| Formula | Space group | System | Theory | Remark | Result |
|---|---|---|---|---|---|
| cubic scandium trialuminide | Pm-3m | interstitial oxygen atom neighboring an aluminum monovacancy, in a hole beside the vacant site | r2SCAN | - | relaxation volume in a 216-site supercell 3.2 Å3; shortest defect–Al distance 1.92 Å; O defect to vacant-site-center distance 2.22 Å; Bader charge on the O point-defect atom -1.85 e |
| In-doped rocksalt Zn0.67Mg0.33O with In on 8.33% of cation sites and charge-compensating cation vacancies on 4.17% | - | no applied stress, one SQS realization with cell contents Zn26Mg16In4O48 | r2SCAN+rVV10 | - | average AIM (Bader) charge of Zn 1.32 e; average AIM (Bader) charge of Mg 1.75 e; average AIM (Bader) charge of In 1.92 e; average AIM (Bader) charge of O -1.46 e |
| elementary step *O3 → *O2 + *O on Rh(211) in the presence of 1.7 adsorbed MeCp per nm² | - | simulation cell of 1.78 nm² in the surface plane | RPBE//rev-vdW-DF2 | not checked against measurements; an adsorbed state may be short-lived; it may split as it lands; the layer rearranges into a lower form than its reference; the layer has a lower arrangement that the search missed | ΔrE for separately adsorbed species -2.52 eV |
| gas-phase proton-transfer reaction SiH(CH3)(NH2)2 + NH3 → SiH(NH2)3 + CH4 | - | - | ωB97M-V//ωB97X-D3(BJ) | this method missed its lab check on activation energies | singlet TS enthalpy relative to isolated reactants (T = 298 K) 162.8 kJ/mol |